First-principles data

The (010) surface of Ti2AlSi3 (space group Amm2) (7.2 Å film) was studied in PBE, where its workfunction equals 4.2 eV.